Calculated properties

At the MACE-MPA-0 (machine-learned potential) level, NiAs-type chromium antimonide (remark: without LO-TO splitting) shows a top zone-centre optical mode of 200 cm^-1. According to LDA, rutile WO2 [P42/mnm] (+1.2% biaxial strain in the (001) plane) has a strain energy per atom of 6.899 meV/atom and an average in-plane stress (tensile positive) of 8.555 GPa. At the LDA level, TaReSe3Te [P3m1] shows a N(E) within ~0.2 eV of E$_F$ of 0.787 states/eV per atom and a largest atomic spin magnetic moment of 0.000 μ_B. At the PBE level, ZrTaCSi [R3m] (at 6 GPa) shows a relative volume change of -3.189 %. According to PET-OMat-S (machine-learned potential), TlGa$_2$Sb$_3$ [I$\bar{4}$m2] (remark: without LO-TO splitting) has a top zone-centre optical mode of 196 cm^-1. At the GFN1-xTB (tight binding) level, Ga$_2$AlP$_3$ [I$\bar{4}$m2] (under biaxial strain of -2.4% in the (001) plane, other dimensions fixed) shows a strain energy per atom of 13.01 meV/atom and an average in-plane stress (tensile positive) of -4.158 GPa. According to r2SCAN, KO$_3$Br [R3m] has a computed minimum direct band gap of 4.056 eV. At the SCAN level, CdZn2Sn [F-43m] (remark: doubtful) shows a N(E) within ~0.2 eV of E$_F$ of 0.331 states/eV per atom. At the PBEsol level, ZrHfO$_4$ [I$\bar{4}$m2] (remark: doubtful) shows a reciprocal of the direction-averaged inverse hole effective mass of 1.138 m_0. According to RPBE, Pb$_5$S$_4$Se [I$\bar{4}$m2] has a CBM effective mass of 0.79 m_0. At the LDA level, CuInPI [I2$_1$2$_1$2$_1$] shows a wavenumber of the lowest-lying optical phonon at the Brillouin zone centre (negative if imaginary) of 46.73 cm^-1. According to PBE, MnCoNiAl [P4mm] (+1.5% shear strain between [110] and [001]) has a N(E) within ~0.2 eV of E$_F$ of 0.482 states/eV per atom, a near-E$_F$ spin polarization of 31.73 % and a largest atomic spin magnetic moment of 3.088 μ_B. At the PBEsol level, HfTiSi2O8 [I-4m2] (on the lattice of HfSnSi2O8) shows a mean nearest-neighbour distance of 1.722 Å and a Ti-site bond length averaged over the 8 nearest neighbours of 2.152 Å. According to HSE06, a sheet of InScSTe2 (+2% biaxial strain in its plane) has a computed band gap E$_g$ of 1.0 eV. At the PET-OMat-S (machine-learned potential) level, ZrVWC$_2$ [R3m] shows a volume of 12 Å³/atom. According to revTPSS, Na2HCl [R-3m] (+3% biaxial strain in the (0001) plane, other dimensions held) has a strain energy per atom of 4.735 meV/atom and an average in-plane stress (tensile positive) of 1.434 GPa. At the SevenNet-l3i5 (machine-learned potential) level, Zr$_2$Cr$_2$WRe [C2/m] shows a volume of 17 Å³/atom. According to PBE, Cd$_2$SSe [P$\bar{4}$m2] has a mass density of 4.984 g cm⁻³, a mean nearest-neighbour distance of 2.609 Å, a unit cell dimension a of 4.293 Å, a cell length c of 6.073 Å and a Cd-site bond length averaged over the 4 nearest neighbours of 2.630 Å. At the PBE level, Hf$_3$NbN$_4$ [Pm$\bar{3}$m] shows a compression modulus of 279 GPa. According to r2SCAN, MgGeO$_3$ (magnesium metagermanate) [Cm] (uniaxial [100] strain of -0.5%) has a unit cell dimension a of 12.34 Å, a b-axis length of 2.973 Å, a cell length c of 6.014 Å, a mass density of 4.496 g cm⁻³, a mean nearest-neighbour distance of 1.826 Å and a minimum distance from O to its nearest neighbors of 1.718 Å. In experiments on unstrained MgGeO3 (ilmenite, R-3), the density is 4.97 g/cm³. According to PBE, a sheet of CdZnCl4 (+1% biaxial strain in its plane) has a wavenumber of the lowest-lying optical phonon at the Brillouin zone centre (negative if imaginary) of 53.88 cm^-1. At the PBEsol level, Sc2GaAlO6 [Cm] (+2.4% biaxial strain in the (100) plane) shows a unit cell dimension a of 11.85 Å, a b-axis length of 3.236 Å, a cell length c of 5.911 Å, a mass density of 4.172 g cm⁻³, a mean nearest-neighbour distance of 1.900 Å and a minimum distance from O to its nearest neighbors of 1.774 Å. According to rev-vdW-DF2, Tl$_4$C$_2$Ge [R3m] has a ΔE$_f$ of 1.2 eV atom⁻¹. According to PBE, LaYAl2O6 [Imm2] (+5.4% shear strain between [001] and [100]) has a computed minimum direct band gap of 4.227 eV.